When Mg7MnO8 [P4/mmm] (-0.5% uniaxial strain along [110]) is calculated with r²SCAN, the largest spin moment on one atom is 4.499 μB, the median energy of the optical transitions is 11.95 eV, the energy relative to the unstrained cell is 0.279 meV/atom and the uniaxial stress, positive in tension is -1.582 GPa.
We ran LDA on GaBN2 [Aem2] (on the lattice of AlBN2) and found that its mean electron mass is 0.68 electron masses.